Crystal & Symmetry & System & Theory & Remark & Defect formation energy [eV] \\
\hline
monoclinic ordered Cs$_{0.5}$Rb$_{1.5}$CdSn & Pm & neutral Sn vacancy (VSn) (8-fold site), 32-atom cell, from the pure elements & r2SCAN meta-GGA & doubtful & 1.91 \\
monoclinic Bi2 Li1 O6 Ru1 & P2$_1$/c & neutral Li vacancy (VLi), 40-atom cell, from the pure elements & vdW-DF2 & not the ground state; doubtful: it includes the strain energy of another functional's geometry & 4.33 \\
Hf2Co6B & P4/mmm & neutral B vacancy, 36-atom cell, from the pure elements & r2SCAN meta-GGA & - & 1.00 \\
hexagonal Ga1 N1 Nb2 & P6$_3$/mmc & neutral interstitial Ar atom (Ar$_{\mathrm{i}}$), 32-atom cell, from the pure elements & DFT (PBEsol) & - & 7.41 \\
monoclinic ordered W$_{0.4}$Mo$_{0.6}$S$_{1.2}$Se$_{0.8}$ & Cm & neutral W vacancy (VW) (next to 3 S and 3 Se), 30-atom cell, from the pure elements & rVV10 & - & 5.04 \\
As2 Ge2 Sr1 & - & neutral Sr vacancy (VSr) in a sheet, 35-atom cell, from the pure elements & r2SCAN meta-GGA & - & 3.07 \\
Zr2RuGa3 & P63/mmc & neutral Ru vacancy, 36-atom cell, from the pure elements & HSE06 hybrid DFT & doubtful: it includes the strain energy of another functional's geometry & 2.89 \\
trigonal O9 Sr3 Ta1 Ti2 & P$\bar{3}$m1 & neutral Ta on the Ti site (TaTi), 45-atom cell, from the pure elements & r²SCAN+SOC & doubtful: it includes the strain energy of another functional's geometry & 1.62 \\
orthorhombic B1 Cr1 W1 & Pnma & neutral Cr on the W site (CrW), 24-atom cell, from the pure elements & DFT (PBEsol) & - & 0.40 \\
trigonal Hf2 Nb1 S10 Zr2 & P$\bar{3}$m1 & neutral native Nb interstitial (Nb$_{\mathrm{i}}$), 45-atom cell, from the pure elements & PET-MAD-S 1.6 (machine-learned potential) & doubtful: it includes the strain energy of another functional's geometry & -0.28 \\
triclinic Al3 Ru5 Ta2 & P$\bar{1}$ & neutral Al on the Ta site (AlTa), 30-atom cell, from the pure elements & PET-MAD-S 1.6 (machine-learned potential) & - & 0.33 \\
tetragonal Nb1 Pd9 Ti2 & P4/mmm & neutral Nb vacancy (VNb), 48-atom cell, from the pure elements & r2SCAN meta-GGA & - & -0.55 \\
Ba2La2Co4O11 & Pmmm & neutral Co vacancy (6-fold site), 38-atom cell, from the pure elements & r2SCAN meta-GGA & doubtful & 2.39 \\
trigonal Ge1 Si4 Sn1 & P3m1 & neutral Ge vacancy (VGe) (next to 1 Ge and 3 Si), 36-atom cell, from the pure elements & PET-OMat-S (machine-learned potential) & - & 0.33 \\
tetragonal Ge2 Lu1 O8 Ta1 & I$\bar{4}$ & neutral Ge vacancy (VGe) (site 1 of 2), 24-atom cell, from the pure elements & r2SCAN meta-GGA & - & 10.09 \\
triclinic Ga2 Ra1 Se6 Si1 & P1 & neutral Se vacancy (VSe) (site 2 of 6), 30-atom cell, from the pure elements & r2SCAN meta-GGA & - & 2.48 \\